Simulation summary

crystal  space group  case  theory  remark  result
Rb3LaBr6  R-3, No. 148  -  SevenNet-0 (machine-learned potential)  -  volume 46.6 Å³/atom
Al4N3P  Cm  +1.5% shear strain between [010] and [100]  r²SCAN  -  lowest optical phonon at the zone centre (negative if imaginary) 159.9 cm⁻¹
CsBaCO3F  P-6m2, No. 187  -  GGA-PBEsol  doubtful: two programs disagree under PBEsol  calculated smallest direct gap 4.319 eV
AsSBr  P-1  -  vdW-DF3-opt2  without LO-TO splitting  highest zone-center phonon frequency 323 cm-1
BAl6P6As  R3m  -  GGA-PBEsol  -  elastic constant C13 49.65 GPa; elastic constant C33 187.4 GPa; elastic constant C44 40.96 GPa; Poisson's ratio (Hill average) 0.279; Vickers hardness (empirical estimate) 6.917 GPa; longitudinal speed of sound in a polycrystal 7.543 km/s
MgHgSi2Sb4  I-4, No. 82  -  WC  -  formation energy 0.06 eV/atom
LiTlTiF6  P312, No. 149  -  PET-OMat-S (machine-learned potential)  -  volume 16.6 Å³/atom
MgSn3  I4/mmm, No. 139  -  MS1  -  formation energy -0.06 eV/atom
Rb2AlH5  P4/mmm, No. 123  at the lattice parameters of Cs2AlH5  evGW0@r2SCAN  -  calculated band gap 4.78 eV
Hf2ZrN  Cmmm, No. 65  under uniaxial strain of +2.4% in the [010] direction  optB88-vdW  -  density of states within about 0.2 eV of the Fermi level 0.485 states/eV per atom; mean Fermi velocity 3.670 10⁵ m/s
ordered Zn0.75Cd0.25Te  Amm2, No. 38  -  SevenNet-l3i5 (machine-learned potential)  -  lowest optical phonon at the zone centre (negative if imaginary) 17.37 cm⁻¹
Te2Se  R3m, No. 160  -  r2SCAN+D3(BJ)  doubtful: two programs disagree under rev-vdW-DF2  mean lattice thermal conductivity at 300 K 2.121 W/(m K); lattice thermal conductivity across the c axis at 300 K 2.745 W/(m K); lattice thermal conductivity along the c axis at 300 K 0.872 W/(m K); mean lattice thermal conductivity at 300 K with a single isotope of each element 2.131 W/(m K)
ordered Al0.5Ga0.5S  Cm, No. 8  -  r2SCAN+D3(BJ)  -  mean electron effective mass 0.72 m_e
HfZr3SeTe7  Pm, No. 6  -  HSE06+D3(BJ)  -  volume 27.4 Å³/atom
SrHgSi  P63/mmc, No. 194  under uniaxial strain of +0.8% in the [0001] direction  r²SCAN  doubtful: the k-mesh, or the interpolation on it, may be too coarse  uniaxial stress, positive in tension 0.508 GPa
PNO  Cc, No. 9  (001) in-plane biaxial strain of +2%  r²SCAN  -  volume 12.9 Å³/atom